Simulation summary

| Crystal | Space group | Case | Functional | net magnetization [μB/atom] |
|---|---|---|---|---|
| Sr2ZrRuO6 | I4/m | -0.8% biaxial strain in the (100) plane | GGA-PBEsol | 0.2 |